Computed values

Within hybrid DFT (HSE06), HfSn2PtS8 (space group No. 12) (+3% (100) biaxial strain, out-of-plane dimension fixed) is found to have a calculated band gap of 1.59 eV. Cu2InScO4 (space group No. 12) (in the Cu2InAlO4 lattice) was studied in GW (G0W0@HSE06), where its calculated band gap equals 3.26 eV. Within HSE12, RhCuAl (space group No. 164) is found to have a calculated band gap of 0.00 eV. Within DFT-PBEsol, BaPdGe3 (space group I4mm) (at 0.5 GPa) is found to have a calculated band gap of 0.00 eV. Ru2C (space group No. 58) was studied in rMS-RPBEl, where its calculated band gap equals 0.00 eV. BeMg3Se4 (space group No. 160) was studied in DFT (r2SCAN), where its calculated band gap equals 3.28 eV. Ru2CuAl (space group No. 225) was studied in OFR2, where its calculated band gap equals 0.00 eV. Within r²SCAN+SOC, TiMoSi2C4 (space group No. 156) (under 8 GPa) is found to have a calculated band gap of 0.00 eV. CaLiAl (space group No. 189) was studied in HSEsol, where its calculated band gap equals 0.00 eV. GeSi5N8 (space group F-43m) (-0.8% uniaxial strain along [111]) was studied in RS-DDH, where its calculated band gap equals 5.12 eV. BeCd3S4 (space group No. 215) (biaxial ε_∥ = +0.5%, (001) plane) was studied in M08-HX, where its calculated band gap equals 4.84 eV. Within DFT (LDA), TaS2 (space group P-3m1) (on the lattice of TaSe2) is found to have a calculated band gap of 0.00 eV.